{"formula": "Mg6AuBi2", "sg": "P-62m, #189", "case": "neutral Bi-on-Mg antisite (10-fold site), periodic cell with 27 atoms", "xc": "r2SCAN+SOC", "DOS within ~0.4 eV of EF [states/eV per atom]": 0.238}
{"formula": "Sc4Ru3Pd", "sg": "P4/mmm, #123", "case": "neutral Ru-site vacancy (site 1 of 3), periodic cell with 32 atoms", "xc": "DFT-r2SCAN", "average displacement of first-nearest-neighbor atoms away from the defect site [Å]": -0.009, "largest atomic shift in the host crystal [Å]": 0.012}
{"formula": "L10 manganese aluminum", "xc": "PBEsol+DMFT", "largest persistent d-electron local moment in the paramagnet [μB]": 2.503, "max. d-shell μ_inst [μB]": 2.925}
{"formula": "rubidium copper trichloride", "sg": "C2/c, #15", "case": "neutral Li interstitial defect, 40-atom supercell, referenced to the pure elements", "xc": "DFT-HSE06", "remark": "doubtful: it includes the strain energy of another functional's geometry", "defect formation enthalpy ΔHf [eV]": -2.40}
{"formula": "NaCl-type stannous telluride", "case": "Re substitutional on Sn, site fraction 1/16", "xc": "DFT (LDA)", "remark": "doubtful", "total magnetization of the cell [μB]": 1.01}
{"formula": "ScMoO2", "sg": "R-3m", "case": "(10-10) surface, 8.7 Å film", "xc": "DFT-r2SCAN", "average nearest-neighbor distance [Å]": 1.990, "film thickness (nucleus to nucleus) [Å]": 8.191, "shortest nearest-neighbor distance [Å]": 1.854}
{"formula": "Ca6S5", "sg": "C2/m, #12", "case": "neutral S-site vacancy (site 3 of 3), 33-atom simulation cell, S-rich chemical potentials", "xc": "DFT-HSE06", "remark": "doubtful: it includes the strain energy of another functional's geometry", "defect formation enthalpy ΔHf [eV]": 4.89}
{"formula": "GaAl5P3Sb3", "sg": "Pmm2, #25", "xc": "DFT-r2SCAN", "vt (polycrystal) [km s⁻¹]": 3.329, "elastic Debye temperature θD [K]": 378.8}
{"formula": "Ni3InN", "sg": "Pm-3m", "case": "Sc substituting for In, 1 in 8", "xc": "rev-vdW-DF2", "DOS within ~0.4 eV of EF [states/eV per atom]": 0.484}
{"formula": "NbBr2I2", "sg": "Immm, #71", "case": "Te substitutional on I (site 1 of 2), site fraction 1/16", "xc": "rVV10", "total magnetization of the cell [μB]": 1, "largest single-site spin moment (m_max) [μB]": 0.341}
{"formula": "NiAuSnSb", "sg": "P3m1, #156", "xc": "DFT (LDA)", "calculated band gap Eg [eV]": 0.00}
{"formula": "PdNi3Ga3Al", "sg": "R3, #146", "case": "neutral Pd-on-Al antisite, periodic cell with 32 atoms", "xc": "DFT-PBEsol", "DOS within ~0.4 eV of EF [states/eV per atom]": 0.453}
{"formula": "alpha-Cu3V2O8", "sg": "P-1", "case": "Ag substituting for Cu (5-fold site), 1 in 6", "xc": "GAM", "total magnetization of the cell [μB]": 3.998, "largest single-site spin moment (m_max) [μB]": 0.542}
{"formula": "LuTlPo2", "sg": "R-3m", "xc": "EV93", "hole conductivity effective mass (directional harmonic mean) [m_0]": 0.163}
{"formula": "Sr2PdAg", "sg": "P4/mmm", "xc": "DFT-r2SCAN", "formation enthalpy [eV per atom]": -0.41}
{"formula": "Au5Cu3", "sg": "P4/mmm, #123", "xc": "DFT-r2SCAN", "DOS within ~0.4 eV of EF [states/eV per atom]": 0.284}
{"formula": "FeCoAl2", "sg": "Fm-3m, #225", "case": "(110) surface, thickness t = 4.0 Å", "xc": "DFT-PBEsol", "DOS within ~0.2 eV of EF [states/eV per atom]": 1.100, "electron spin polarization in an energy window around EF [%]": -56.00, "largest single-site spin moment (m_max) [μB]": 2.071}
{"formula": "BeZnS2", "sg": "Cm", "xc": "DFT-HSE06", "unit cell dimension a [Å]": 12.00, "b lattice parameter [Å]": 3.614, "unit cell dimension c [Å]": 6.335, "density ρ [g/cc]": 3.396, "average nearest-neighbor distance [Å]": 2.165, "∠(a, c) of the conventional cell [degrees]": 99.48}
{"formula": "Ti2Co3Ni", "sg": "R-3m, #166", "case": "Mo substitutional on Ti, site fraction 1/8", "xc": "MVS", "electron spin polarization in an energy window around EF [%]": -34.18, "total magnetization of the cell [μB]": 15.14, "largest single-site spin moment (m_max) [μB]": 1.661}
{"formula": "Ba2Au4AgZn3", "sg": "C222", "case": "Sr substituting for Ba, 1 in 6", "xc": "SG4", "DOS within ~0.4 eV of EF [states/eV per atom]": 0.410}
{"formula": "ordered In1.5Al0.5Se3", "sg": "Cm, #8", "case": "Bi substitutional on Se (site 2 of 6), site fraction 1/18", "xc": "MS-PBEl", "remark": "doubtful: it includes the strain energy of another functional's geometry", "substitutional energy [eV]": 1.60}
{"formula": "Ni7In3", "sg": "C2/m, #12", "case": "(010) surface, thickness t = 7.6 Å", "xc": "r2SCAN-L", "DOS within ~0.2 eV of EF [states/eV per atom]": 1.044}
{"formula": "HfTi4C2N3", "sg": "I4mm, #107", "xc": "SevenNet-l3i5 (machine-learned potential)", "lowest optical-branch frequency at the BZ center (negative for an imaginary mode) [1/cm]": 110.2}
{"formula": "HgGa2Se2Te2", "sg": "C2", "case": "Bi substituting for Te, 1 in 10", "xc": "DFT-r2SCAN", "unit cell dimension a [Å]": 8.318, "b lattice parameter [Å]": 11.36, "unit cell dimension c [Å]": 5.977, "doped-site bond distance d_avg, averaged over the 3 nearest neighbours [Å]": 2.750, "volumetric strain based on volume per atom [%]": 0.397}
{"formula": "wurtzite-derived zinc titanium nitride", "case": "(010) surface, thickness t = 13.0 Å", "xc": "DFT-r2SCAN", "E_vac − E_VBM [eV]": 4.60}
{"formula": "Y2CoZn", "sg": "Fm-3m", "case": "Cu substituting for Co, 1 in 8", "xc": "AM05", "remark": "doubtful: it includes the strain energy of another functional's geometry", "substitutional energy [eV]": -0.40}
{"formula": "Zr3AlN", "sg": "Cmcm, #63", "case": "B substitutional on N, site fraction 1/6", "xc": "DFT-r2SCAN", "unit cell dimension a [Å]": 3.390, "b lattice parameter [Å]": 11.56, "unit cell dimension c [Å]": 9.064, "doped-site bond distance d_avg, averaged over the 6 nearest neighbours [Å]": 2.359, "volumetric strain based on volume per atom [%]": 1.543}
{"formula": "Mg3IrZn8", "sg": "P3m1, #156", "case": "Mn substitutional on Mg (next to 4 Mg and 12 Zn), site fraction 1/9", "xc": "SevenNet-0 (machine-learned potential)", "substitutional energy [eV]": 0.45}
{"formula": "Mg2WRh3", "sg": "P4/mmm, #123", "case": "Ru substitutional on Rh (next to 8 Mg and 4 Rh), site fraction 1/12", "xc": "BEEF-vdW", "DOS within ~0.4 eV of EF [states/eV per atom]": 0.757}
{"formula": "MnFeAs", "sg": "F-43m, #216", "case": "(110) surface, thickness t = 3.8 Å", "xc": "DFT-PBEsol", "remark": "doubtful", "work function φ [eV]": 4.41}
{"formula": "CsCeS2", "sg": "R-3m", "xc": "DFT-r2SCAN", "largest single-site spin moment (m_max) [μB]": 0.918}
{"formula": "V2Sn", "sg": "I4/mmm, #139", "case": "(110) surface, thickness t = 11.4 Å", "xc": "DFT-HSE06", "DOS within ~0.2 eV of EF [states/eV per atom]": 0.532}